First-principles data

HSE06 run on AgCuS₂ in P2₁/c, #14 finished: theoretical band gap = 0.0 eV